Calculated properties

compound & case & method & remark & result \\
\hline
a free-standing (-111) film of 10 cation layers cut from monoclinic (P21/c) Hf0.5Zr0.5O2 & Hf and Zr in alternate planes, bare & r2SCAN+rVV10 & this method missed its lab check & interlayer relaxation between cation layers 1 and 2 relative to the bulk (numbered from the surface with the higher vacuum level) 0.4 %; interlayer relaxation between cation layers 2 and 3 relative to the bulk (numbered from the surface with the higher vacuum level) 0.1 %; interlayer relaxation between cation layers 3 and 4 relative to the bulk (numbered from the surface with the higher vacuum level) 0.1 %; interlayer relaxation between cation layers 4 and 5 relative to the bulk (numbered from the surface with the higher vacuum level) 0.0 %; interlayer relaxation between cation layers 5 and 6 relative to the bulk (numbered from the surface with the higher vacuum level) 0.0 %; interlayer relaxation between cation layers 6 and 7 relative to the bulk (numbered from the surface with the higher vacuum level) 0.0 % \\
a free-standing (011) film of 8 cation layers cut from monoclinic (P21/c) HfO2 & with 2 H2O taken up on each face per 37 Å² cell & r2SCAN+rVV10 & not checked against measurements & cation interlayer relaxation Δd_1,2 vs. bulk (counted from the surface inward, top and bottom averaged) 0.9 %; cation interlayer relaxation Δd_2,3 vs. bulk (counted from the surface inward, top and bottom averaged) -0.9 %; cation interlayer relaxation Δd_3,4 vs. bulk (counted from the surface inward, top and bottom averaged) 1.5 %; cation interlayer relaxation Δd_4,5 vs. bulk (counted from the surface inward, top and bottom averaged) -0.1 % \\
M-phase (P21/c) ZrO$_2$ ($\bar{1}$01) film with 8 layers of metal ions and vacuum on both sides & with 5 H2O taken up on each face per 35 Å² cell & r2SCAN+rVV10 & not checked against measurements & cation interlayer relaxation Δd_1,2 vs. bulk (counted from the surface inward, top and bottom averaged) -4.2 %; cation interlayer relaxation Δd_2,3 vs. bulk (counted from the surface inward, top and bottom averaged) 1.3 %; cation interlayer relaxation Δd_3,4 vs. bulk (counted from the surface inward, top and bottom averaged) 0.2 %; cation interlayer relaxation Δd_4,5 vs. bulk (counted from the surface inward, top and bottom averaged) -0.2 % \\
freestanding anatase (I41/amd) TiO$_2$ (100) slab with 8 cation layers & 2×1 cell, with 4 HF taken up on each face per 72 Å² cell & r2SCAN+rVV10 & not checked against measurements & cation interlayer relaxation Δd_1,2 vs. bulk (counted from the surface inward, top and bottom averaged) 3.0 %; cation interlayer relaxation Δd_2,3 vs. bulk (counted from the surface inward, top and bottom averaged) -2.2 %; cation interlayer relaxation Δd_3,4 vs. bulk (counted from the surface inward, top and bottom averaged) 2.0 %; cation interlayer relaxation Δd_4,5 vs. bulk (counted from the surface inward, top and bottom averaged) -1.7 % \\